DFT results

Crystal, Symmetry, Theory, Result
VSbO4, C2, DFT-r2SCAN, magnetic moment 0.00 μ_B/atom
monoclinic Hg₂Zn₃(CN)₄Cl₂, #8, DFT-HSE06, "theoretical smallest direct band-gap energy Eg,dir 3.22 eV"
cubic Li₂TlIn, #216, DFT-r2SCAN, V/N 20.7 Å³/atom
tetragonal RbNbWO₆, #76, DFT-r2SCAN, fraction of the positive contribution to thermal expansion canceled by modes with negative Grüneisen parameters at 300 K (r2SCAN) 69 %; r²SCAN coefficient of thermal expansion along the direction of lowest expansion at 300 K -22.4 ppm/°C; largest principal thermal expansion coefficient at 300 K calculated with r2SCAN 13.8 ppm/°C; minimum axial CTE at 300 K (r2SCAN) -22.4 ppm/°C